Calculated properties

Within r2SCAN+U, MoSbO5 (P21/c) is found to have an elastic constant (C44) of 51.4 GPa, an elastic constant (C55) of 84.8 GPa, an elastic constant (C66) of 85.6 GPa, an elastic constant (C15) of -0.9 GPa, an elastic constant (C25) of 22.0 GPa and an elastic constant (C35) of -34.0 GPa.
Within r2SCAN+U, Ba3 Cr1 O9 Ta2 (C2/m) is found to have an elastic constant (C44) of 79.9 GPa, an elastic constant (C55) of 70.6 GPa, an elastic constant (C66) of 83.2 GPa, an elastic constant (C15) of 23.2 GPa, an elastic constant (C25) of 3.3 GPa and an elastic constant (C35) of 25.2 GPa.